## SiCO₄ in C222₁, -3.6% [001] uniaxial strain
PBE+D3 results
hole mass (harmonic mean over directions): 1.892 m_e

## Zr₃Ag₄Ge₂ in P6̄2m
r²SCAN results
calculated band gap: 0.00 eV

## Ti₂Mo₂CN₃ in P3m1
PET-OMat-S (machine-learned potential) results
remark: without LO-TO splitting
highest zone-center phonon frequency: 662 cm-1

## Al₃B₃N₄Sb₂ in Cm
LDA results
mean distance from the Sb site to its first shell of neighbours: 2.444 Å